Simulation summary

amorphous InGaZnO4 (a-InGaZnO4), O atom (bonded to 2 Ga and 2 Zn; 2.82 Å from the defect) at interstitial H (charge +1; as a hydroxyl; nearest metals Ga at 2.5 Å, Zn at 2.5 Å, Zn at 2.7 Å, Ga at 2.7 Å and Ga at 2.8 Å)
functional: LAK on r²SCAN geometries
remark: such values missed their lab check; a learned potential made the glass; includes a lasting rearrangement of the glass
C_Q(¹⁷O): 4.05 MHz